Formula  Symmetry  Method  Remark  Calculated band-gap energy [eV]
SnSiO4  F-43m, #216  PBEsol  doubtful  2.97